- CuPt-ordered GaSb₀.₅As₀.₅ in R3m, (10-11) face: r²SCAN+rVV10 specific surface energy 0.8 J m⁻²
- Fr2NaBiBr6 in Fm-3m, (110) surface: DFT (r2SCAN) (remark: may be polar) specific surface energy 0.6 J m⁻²
- Mn₄Ni₃Al in Imm2, (1 1 2) face: DFT (r2SCAN) specific surface energy 2.0 J m⁻²
- Y₂HgS₄ in I-4m2, (0 0 1) face: r²SCAN+rVV10 specific surface energy 0.8 J m⁻²
- ZrTiCr₂SnGe in Pmc2₁, (1 0 2) face: DFT (r2SCAN) specific surface energy 1.3 J m⁻²
- LiBa₃Sc₂InAs₂O₅ in I-4m2, (0 0 1) face: DFT (r2SCAN) (remark: may be polar) specific surface energy 1.0 J m⁻²
- Ba₃Ta₄O₁₂ in P4/mmm, (1 1 0) face: DFT (r2SCAN) specific surface energy 1.2 J m⁻²
- Hg₃P₂ in R-3m, (0001) face: r²SCAN+rVV10 specific surface energy 0.2 J m⁻²
- BiThPaO₆ in Imm2, (0 1 3) face: DFT (r2SCAN) specific surface energy 0.9 J m⁻²
- Na₃AgSn₂(OH)₂F₁₀ in P1, (1 0 1) face: DFT (r2SCAN) specific surface energy 0.3 J m⁻²
- YFe₃Co₂ in P6/mmm, (21-32) face: DFT (r2SCAN) specific surface energy 2.1 J m⁻²
- Ti5Mn8 in Cm, (11-1) surface: DFT (r2SCAN) specific surface energy 2.0 J m⁻²
- MgNb2N4 in Fd-3m, (100) surface: DFT (r2SCAN) (remark: may be polar) specific surface energy 1.6 J m⁻²
- Tc₂SBr₂Cl₄ in C2/m, (2 0 3) face: r²SCAN+rVV10 specific surface energy 0.1 J m⁻²
- CdIn₂PbAs₄ in I-42m, (1 1 4) face: r²SCAN+rVV10 specific surface energy 0.7 J m⁻²
- Sr4Tc5O15 in R-3m, (10-14) surface: DFT (r2SCAN) (remark: perhaps lowered by a distortion) specific surface energy 1.4 J m⁻²